DFT results

HSE06 run on La2SnS5 in Pbam finished: calculated band-gap energy = 0.61 eV
HSE06 run on BiCl3 in P-1 finished: calculated band-gap energy = 4.10 eV